DFT results

Calculations on Cu<sub>4</sub>CdMnSi<sub>2</sub>Se<sub>8</sub> (Pm, #6) with PBE yield a mean electron mass of 0.09 electron masses.
Calculations on Ti<sub>2</sub>AlAuO<sub>6</sub> (Pmm2, #25) (under 15 GPa) with LDA+U yield a calculated band gap of 0.76 eV.